At the rev-vdW-DF2//r2SCAN+rVV10 level, the reaction In (second layer) + Ge (top layer) → In (top layer) + Ge (second layer) (direct exchange between the top two layers; the two bonded atoms swap places directly, with no adatom or vacancy to help) on clean Ge(001)-2×1 (2.56 nm² cell) (remark: not checked against measurements; the reference surface relaxed to a lower form) shows a ΔE_rxn of -0.43 eV and a reaction energy for forming the product at the most favorable site found of -0.51 eV. At the PW6B95-D3(BJ)//ωB97X-D3(BJ) level, the gas-phase reaction Ga(CH₃)F₂ + HF → GaF₃ + CH₄ (remark: the same calculation in ωB97M-V missed its lab check on activation energies) shows an enthalpy barrier at 298 K with respect to the free reactants on the singlet potential energy surface of 49.5 kJ/mol. At the DFT-r2SCAN level, dissolved V in TiSi2 [Cmcm] (rich limits set by the pure elements or spontaneous vacancies, ignoring other compounds) (remark: not checked against measurements) shows a Ti-rich equilibrium activation enthalpy of interstitial diffusion, with its most stable site as the zero of energy of 5.13 eV and a Si-rich equilibrium activation enthalpy of interstitial diffusion, with its most stable site as the zero of energy of 5.63 eV. At the r2SCAN ΔSCF on r2SCAN+rVV10 geometries level, an N atom (bonded to 2 C and Mo, and to Mo of the surface; one of 3 alike) of intact adsorbed Mo(NMe2)4 on bare Mo(110) (coverage 0.89 per nm²) (remark: its lab check passed, but had no case like this; partly dissociated, with a bond stretched by over 18%) shows a N 1s core-level binding energy (CLBE, Fermi-level reference, aligned to one measured peak) of 398.47 eV. According to r2SCAN+rVV10, XeF₂ on an initially clean (101̄0) surface of GaN (coverage 1.01 per nm², intact) (remark: not checked against measurements; at best metastable, as a reacted form is lower in r2SCAN+rVV10) has an Ead (negative values indicate attraction to the surface) of -1.06 eV. At the r2SCAN on r2SCAN+rVV10 geometries level, an F atom (in FN; bonded to N) of reacted NF3 (split into FN (on As and Ga) and 2 × F (on Ga)) on clean (110)-oriented GaAs surface (coverage 0.74 per nm²) (remark: other products may be lower) shows a net Bader charge of the fluorine atom in the ground state of -0.32 e. According to r2SCAN molecular dynamics, one impact of a neutral 25 eV Ar atom on α-quartz SiO₂(0001) with 9.7 geminal silanols per nm² after 6.3 OH per nm² were exchanged for Cl (incident along the normal, on a line that passes 1.52 Å from Cl 0.7 Å above the top and 1.33 Å from O 2.2 Å below the top, slab at 0 K) (remark: not checked against measurements; a longer run might end differently; one trajectory, not a mean) has a residual broken-bond count in the slab of 0.00. At the G0W0@ωB97X-D3(BJ)//ωB97X-D3(BJ) level, gaseous InF3(PMe3) (name: trifluoro(trimethylphosphine)indium) (remark: not checked against measurements) shows a negative of the energy of occupied level 8 relative to vacuum, counted from the highest, degenerate levels grouped of 15.2 eV, a negative of the energy of occupied level 9 relative to vacuum, counted from the highest, degenerate levels grouped of 15.7 eV, a negative of the energy of occupied level 10 relative to vacuum, counted from the highest, degenerate levels grouped of 16.4 eV, a negative of the energy of occupied level 11 relative to vacuum, counted from the highest, degenerate levels grouped of 16.8 eV, a negative of the energy of occupied level 12 relative to vacuum, counted from the highest, degenerate levels grouped of 19.4 eV and a negative of the energy of occupied level 13 relative to vacuum, counted from the highest, degenerate levels grouped of 24.3 eV. At the HISS level, H interstitial in amorphous InGaZnO₄ (cooling rate 3 K/ps) (168-atom sample no. 6, Fermi level at the conduction band minimum, against ½H2) (remark: a learned potential made the glass; not checked against measurements) shows an E_f at the most stable site (q = +1) of -1.17 eV. According to HSE06 ΔSCF on r2SCAN geometries, a Ti_In-Si_In pair in bixbyite indium oxide (charge +2, on the In site with 6 O at 2.13 to 2.23 Å, atom: Si with 4 O at 1.68 to 1.69 Å, part of the defect) (remark: such values missed their lab check; the frozen core may make Si's shifts 10 to 20% too large) has a Si 2p BE shift referenced to the silicon-on-indium defect with charge +1 of -0.19 eV. At the ωB97M-V//ωB97X-D3(BJ) (ωB97X-V for some structures) level, the post-abstraction complex for ReF₆ + CH₃ → ReF₅ + CH₃F (gas phase) (triplet) (remark: not checked against measurements; strong spin-orbit coupling is left out) shows a relative enthalpy ΔH at 298 K (isolated reactants taken as zero) of -176.1 kJ/mol. At the transition-state theory with Eckart tunneling on PW6B95-D3(BJ)//ωB97X-D3(BJ) level, Ir(CH₂CHCH₂)(CO)₃ + CH₄ → IrH(CH₂CHCH₂)(CH₃)(CO)₃ (gas phase, oxidative addition) (remark: the same calculation in ωB97M-V missed its lab check on rates; may be far slower at low pressure) shows a log10 rate constant (cm3 molecule-1 s-1, 100 °C, high-P limit) of -36.5, a log10 rate constant (cm3 molecule-1 s-1, 200 °C, high-P limit) of -31.4, a log10 rate constant (cm3 molecule-1 s-1, 300 °C, high-P limit) of -28.0 and a log10 rate constant (cm3 molecule-1 s-1, 400 °C, high-P limit) of -25.6. At the TASK level, a Ga vacancy near the interface of Si₃N₄ on polar Al₀.₂₅Ga₀.₇₅N (0.7 Å into the Al0.25Ga0.75N from interface 1, the metal face, (0001), of Al0.25Ga0.75N against Si3N4, at a site bonded to 4 N) (remark: one site in one model; the same calculation in HSE06 missed its lab check) shows an effective electron correlation energy, U_eff, of the defect in charge state -1 of 0.68 eV and an effective electron correlation energy, U_eff, of the defect in charge state -2 of 0.54 eV. According to r2SCAN ΔSCF on r2SCAN+rVV10 geometries, an N atom (in C2CoNO3; bonded to O and Co) of the adsorbed product of the step Co(CO)3(NO) → Co(CO)2(NO)* + CO on β-Si3N4(0001) with 6.0 NH2 and 6.0 NH per nm² (coverage 0.67 per nm²) (remark: not checked against measurements; the product may have lower forms; less sure, as electrons probably drifted into a level that the hole pulls down) has a N 1s BE shift (ref. N bound to O and Co in Co(CO)₃(NO) gas) of -3.27 eV and a screening part of the N 1s BE shift vs. the N with O and Co neighbors in gaseous Co(CO)₃(NO) of -1.10 eV. According to LDA on r2SCAN+rVV10 geometries, a free-standing (100) slab of tetragonal (P42/nmc) Hf₀.₅Zr₀.₅O₂ with 8 cation layers (indexed on a 3.6 × 3.6 × 5.2 Å cell, Hf and Zr in alternate planes, with 3 HF taken up on each face per 37 Å² cell) (remark: not checked against measurements) has a bulk energy of the parent phase with respect to monoclinic P21/c bulk of 84.5 meV per cation. At the LAK on r2SCAN geometries level, an O atom (bonded to 2 In and 1 Ga at 1.87 to 2.13 Å) in a-In-Ga-O (cation ratio In:Ga = 1:5) (defect-free, quenched sample 6) (remark: such values missed their lab check; a learned potential made the glass) shows a ¹⁷O quadrupolar coupling constant C_Q of 4.43 MHz.